Computed values

At the transition-state theory with Eckart tunneling on ωB97M-V//ωB97X-D3(BJ) level, the gas-phase oxidative addition of CH3CH2I to RuCl2(CO)2 to form Ru(C2H5)Cl2I(CO)2 (remark: this method missed its lab check on rates; may be far slower at low pressure; backside and radical paths weren't searched) shows a log10 P_rxn (per collision, T = 100 °C, high-pressure limit) of -10.8, a log10 P_rxn (per collision, T = 200 °C, high-pressure limit) of -9.8, a log10 P_rxn (per collision, T = 300 °C, high-pressure limit) of -9.2 and a log10 P_rxn (per collision, T = 400 °C, high-pressure limit) of -8.7.
At the transition-state theory with Eckart tunneling on ωB97M-V//ωB97X-D3(BJ) level, the gas-phase protolysis Ta(CH3)3(NH2)Cl + NH3 → Ta(CH3)3(NH2)2 + HCl (remark: this method missed its lab check on rates; a lower saddle may exist) shows a log10 P_rxn (per collision, T = 100 °C, high-pressure limit) of -14.1, a log10 P_rxn (per collision, T = 200 °C, high-pressure limit) of -12.1, a log10 P_rxn (per collision, T = 300 °C, high-pressure limit) of -10.8 and a log10 P_rxn (per collision, T = 400 °C, high-pressure limit) of -9.8.
At the transition-state theory with Eckart tunneling on ωB97M-V//ωB97X-D3(BJ) level, the protonolysis reaction Sn(CH3O)3Cl(g) + CH3OH(g) → Sn(CH3O)4(g) + HCl(g) (remark: this method missed its lab check on rates) shows a log10 P_rxn (per collision, T = 100 °C, high-pressure limit) of -11.0, a log10 P_rxn (per collision, T = 200 °C, high-pressure limit) of -9.8, a log10 P_rxn (per collision, T = 300 °C, high-pressure limit) of -9.1 and a log10 P_rxn (per collision, T = 400 °C, high-pressure limit) of -8.5.
According to transition-state theory with Eckart tunneling on ωB97M-V//ωB97X-D3(BJ), the gas-phase silylation W((CH3)3CN)2(N(CH3)2)2 + SiH4 → W((CH3)3CN)2(N(CH3)2)(SiH3) + HN(CH3)2 (remark: not checked against measurements) has a log10 P_rxn (per collision, T = 100 °C, high-pressure limit) of -23.8, a log10 P_rxn (per collision, T = 200 °C, high-pressure limit) of -19.7, a log10 P_rxn (per collision, T = 300 °C, high-pressure limit) of -16.9 and a log10 P_rxn (per collision, T = 400 °C, high-pressure limit) of -15.0.
At the transition-state theory with Eckart tunneling on ωB97M-V//ωB97X-D3(BJ) level, the gas-phase ligand transfer Nb(N(CH3)2)5 + Si2H6 -> NbH(N(CH3)2)4 + CH3N(CH3)SiH2SiH3 (remark: not checked against measurements) shows a log10 P_rxn (per collision, T = 100 °C, high-pressure limit) of -13.5, a log10 P_rxn (per collision, T = 200 °C, high-pressure limit) of -12.1, a log10 P_rxn (per collision, T = 300 °C, high-pressure limit) of -11.2 and a log10 P_rxn (per collision, T = 400 °C, high-pressure limit) of -10.6.
At the transition-state theory with Eckart tunneling on ωB97M-V//ωB97X-D3(BJ) level, the gas-phase reaction Ru(C2H5)Cp(CO)2 + GeH4 → RuHCp(CO)2 + GeH3CH2CH3 (remark: not checked against measurements; part of the path wasn't followed, so the barrier may be higher) shows a log10 P_rxn (per collision, T = 100 °C, high-pressure limit) of -31.7, a log10 P_rxn (per collision, T = 200 °C, high-pressure limit) of -25.8, a log10 P_rxn (per collision, T = 300 °C, high-pressure limit) of -22.0 and a log10 P_rxn (per collision, T = 400 °C, high-pressure limit) of -19.3.
According to transition-state theory with Eckart tunneling on ωB97M-V//ωB97X-D3(BJ), GeH4 + Al(CH3)2Cl → GeH3Cl + AlH(CH3)2 (gas-phase ligand exchange) (remark: not checked against measurements) has a log10 P_rxn (per collision, T = 100 °C, high-pressure limit) of -18.8, a log10 P_rxn (per collision, T = 200 °C, high-pressure limit) of -15.6, a log10 P_rxn (per collision, T = 300 °C, high-pressure limit) of -13.6 and a log10 P_rxn (per collision, T = 400 °C, high-pressure limit) of -12.1.
At the transition-state theory with Eckart tunneling on ωB97M-V//ωB97X-D3(BJ) level, the gas-phase abstraction Ru(CH2CHCH2)2(cod) + CH3 → Ru(cyclo[CH2CH2CHCHCH2CHCHCH])(CH2CHCH2)2 + CH4 (cod: 1,5-cyclooctadiene) (remark: not checked against measurements) shows a log10 P_rxn (per collision, T = 100 °C, high-pressure limit) of -8.2, a log10 P_rxn (per collision, T = 200 °C, high-pressure limit) of -7.4, a log10 P_rxn (per collision, T = 300 °C, high-pressure limit) of -6.8 and a log10 P_rxn (per collision, T = 400 °C, high-pressure limit) of -6.4.
According to transition-state theory with Eckart tunneling on ωB97M-V//ωB97X-D3(BJ), the protonolysis reaction NbCl5(g) + HBr(g) → NbBrCl4(g) + HCl(g) (remark: this method missed its lab check on rates) has a log10 P_rxn (per collision, T = 100 °C, high-pressure limit) of -7.1, a log10 P_rxn (per collision, T = 200 °C, high-pressure limit) of -6.4, a log10 P_rxn (per collision, T = 300 °C, high-pressure limit) of -5.9 and a log10 P_rxn (per collision, T = 400 °C, high-pressure limit) of -5.5.
According to transition-state theory with Eckart tunneling on ωB97M-V//ωB97X-D3(BJ), the gas-phase silylation Mo(CH2CHCH2)4 + SiH4 → Mo(CH2CHCH2)3(SiH3) + CH3CHCH2 (remark: not checked against measurements; part of the path wasn't followed, so the barrier may be higher) has a log10 P_rxn (per collision, T = 100 °C, high-pressure limit) of -18.3, a log10 P_rxn (per collision, T = 200 °C, high-pressure limit) of -15.2, a log10 P_rxn (per collision, T = 300 °C, high-pressure limit) of -13.1 and a log10 P_rxn (per collision, T = 400 °C, high-pressure limit) of -11.6.
At the transition-state theory with Eckart tunneling on ωB97M-V//ωB97X-D3(BJ) level, gas-phase protolytic ligand exchange between MoF5 and HN(CH3)2 forming Mo(N(CH3)2)F4 and HF (remark: this method missed its lab check on rates; overstated, as the saddle lies below the reactants) shows a log10 P_rxn (per collision, T = 100 °C, high-pressure limit) of -4.2, a log10 P_rxn (per collision, T = 200 °C, high-pressure limit) of -4.5, a log10 P_rxn (per collision, T = 300 °C, high-pressure limit) of -4.7 and a log10 P_rxn (per collision, T = 400 °C, high-pressure limit) of -4.7.